How well do first-principles methods describe Rb2MoBr6 (Fm-3m)?

Lattice constant a: calculated: DFT (PBEsol) 10.39 Å | experiment: 10.5 Å (cubic)